Simulation summary

Sc$_{6}$Mg$_{2}$N (Fm$\bar{3}$m)
functional: r2SCAN meta-GGA
shear modulus: 47 GPa
Young's modulus: 114 GPa

a-Ta$_{0.7}$La$_{0.3}$O$_{2.2}$/GaN
functional: r2SCAN with hybrid band edges
remark: a learned potential made the glass
hole barrier: 0.978 eV

t-HfO$_{2}$(100) on a hexagonal GaN(11$\bar{2}$0) substrate
functional: r2SCAN+rVV10
work of separation: 1.55 J/m²
shortest distance across: 1.90 Å
interface dipole: -1.52 eV

cubic Si(100) with a tetragonal BaO$_{2}$(001) overlayer
functional: r2SCAN+rVV10 with HSE06 band edges
valence offset (film less substrate): -3.62 eV
conduction offset (film less substrate): -0.882 eV

gamma-Mg$_{2}$GeO$_{4}$
functional: r2SCAN meta-GGA
calculated band gap: 4.13 eV
lab value: Mg2GeO4 (spinel, Fd-3m): optical gap 5.1 eV (film, spectroscopic ellipsometry)

face-centered cubic Pt(111) on a hexagonal Ta$_{2}$GaC(0001) substrate
functional: r2SCAN+rVV10
work of separation: 6.21 J/m²
shortest distance across: 2.52 Å
contact potential: 0.791 eV

hexagonal ZnO(11$\bar{2}$0) with a cubic ZnGa$_{2}$O$_{4}$(111) overlayer
functional: r2SCAN+rVV10 with HSE06 band edges
valence offset (film less substrate): -0.258 eV
conduction offset (film less substrate): 1.64 eV

In0.3125Ga0.6875As/In0.4375Ga0.5625As0.75Sb0.25 on In0.375Al0.625As(001)
functional: HSE06 with spin–orbit coupling
electron barrier from the first layer into the second: 0.0835 eV
hole barrier from the first layer into the second: -0.350 eV
calculated first layer's gap: 0.719 eV
calculated second layer's gap: 0.453 eV

Pt(001)–monazite-type LaPO$_{4}$(010) interface
functional: r2SCAN+rVV10
spacing: 1.95 Å

monolayer MoTe2 on AuIn2(111)
functional: r2SCAN+rVV10
unrelaxed work of separation: 0.469 J/m²
spacing: 2.97 Å
work function of the contact: 4.21 eV
change of vacuum level on adding the sheet: 0.0250 eV

Cu$_{2}$Mg$_{11}$S$_{12}$ (R$\bar{3}$m)
functional: r2SCAN meta-GGA
net moment: 0.00 μB/atom

a-HfSiO$_{4}$–NbPt interface
functional: r2SCAN meta-GGA
remark: a learned potential made the glass
work function of the parted electrode: 4.08 eV
unrelaxed work of separation: 1.70 J/m²

cubic SrTiO$_{3}$(100) on a monoclinic AlNbO$_{4}$(001) substrate
functional: r2SCAN+rVV10
work of separation: 1.76 J/m²
shortest distance across: 1.97 Å
interface dipole: -0.653 eV

F-43m InSb(110) on Fd-3m Ge(110)
functional: r2SCAN+rVV10 with HSE06 band edges
valence offset (film less substrate): -0.398 eV
lab value: the interface of Ge with InSb: valence band offset 0 eV (in size)

V3CoB4 (Pmm2)
functional: r2SCAN meta-GGA
energy of formation: -0.69 eV/atom

Be2HfF8 (I41/acd)
functional: r2SCAN meta-GGA
shear modulus: 39 GPa
Young's modulus: 96 GPa

PuBr3-type DyCl$_{3}$(021) with a TiO$_{2}$(101) (I4$_{1}$/amd) overlayer
functional: r2SCAN+rVV10 with HSE06 band edges
remark: 4f levels left out
valence offset (film less substrate): -0.305 eV
conduction offset (film less substrate): -1.50 eV

monoclinic V$_{2}$O$_{5}$(001) with a zircon-type CaCrO$_{4}$(100) overlayer
functional: r2SCAN+rVV10 with HSE06 band edges
valence offset (film less substrate): 1.59 eV
conduction offset (film less substrate): 2.32 eV

α-W(110) on a cubic AlSb(110) substrate
functional: r2SCAN+rVV10
shortest distance across: 2.57 Å
interface dipole: 0.979 eV

face-centered cubic Ag(100) on a cubic SrTiO$_{3}$(100) substrate
functional: r2SCAN+rVV10
remark: this method failed a lab check: work of separation
work of separation: 1.06 J/m²

face-centered cubic Pt(110) on a cubic AgSbF$_{6}$(110) substrate
functional: r2SCAN+rVV10
remark: this method failed a lab check: work of separation
work of separation: 0.818 J/m²

Fm-3m Au(110) on R-3c GaF3(10-14)
functional: r2SCAN+rVV10 with HSE06 band edges
remark: this method failed a lab check: a barrier's change between two metals on one substrate
electron barrier: 1.90 eV
hole barrier: 5.86 eV

Re(0001)–orthorhombic perovskite-type CaTiO$_{3}$(100) interface
functional: r2SCAN+rVV10
spacing: 1.42 Å

Al$_{0.5}$Ga$_{0.5}$As–In$_{0.5}$Al$_{0.3125}$Ga$_{0.1875}$P heterointerface, (001) orientation, at the in-plane lattice constant of GaAs
functional: HSE06 with spin–orbit coupling
electron barrier from the first layer into the second: -0.140 eV
hole barrier from the first layer into the second: 0.382 eV
calculated first layer's gap: 1.96 eV
calculated second layer's gap: 2.20 eV

hexagonal InN(11$\bar{2}$0) with a perovskite KTaO$_{3}$(110) overlayer
functional: r2SCAN+rVV10 with HSE06 band edges
valence offset (film less substrate): -1.44 eV
conduction offset (film less substrate): 1.30 eV

Fm-3m TiN(100) on Fm-3m CaS(100)
functional: r2SCAN+rVV10 with HSE06 band edges
remark: this method failed a lab check: a barrier's change between two metals on one substrate
electron barrier: 0.674 eV
hole barrier: 2.72 eV

cubic SrS(100) contacted by orthorhombic ZrSi(010)
functional: r2SCAN+rVV10 with HSE06 band edges
remark: this method failed a lab check: a barrier's change between two metals on one substrate
electron barrier: 1.59 eV
hole barrier: 1.82 eV

rutile-type RuO$_{2}$(100) on a hexagonal Cr$_{2}$AlC(0001) substrate
functional: r2SCAN+rVV10
work of separation: 4.70 J/m²
shortest distance across: 1.77 Å
contact potential: 1.41 eV

CdIn$_{3}$GeN$_{5}$ (P2$_{1}$)
functional: HSE06 hybrid DFT
calculated band gap: 1.19 eV

monoclinic BiVO$_{4}$(010) on a triclinic HfZrO$_{4}$(001) [baddeleyite (001)] substrate
functional: r2SCAN+rVV10
work of separation: 2.28 J/m²
shortest distance across: 2.19 Å
interface dipole: 0.170 eV

hexagonal AlN(10$\bar{1}$0) on an orthorhombic RuP$_{2}$(001) substrate
functional: r2SCAN+rVV10
work of separation: 2.44 J/m²
shortest distance across: 1.79 Å
interface dipole: -0.957 eV

orthorhombic GaO$_{2}$H(100) with a tetragonal MgF$_{2}$(110) overlayer, fit 2
functional: r2SCAN+rVV10 with HSE06 band edges
valence offset (film less substrate): -0.889 eV
conduction offset (film less substrate): 3.22 eV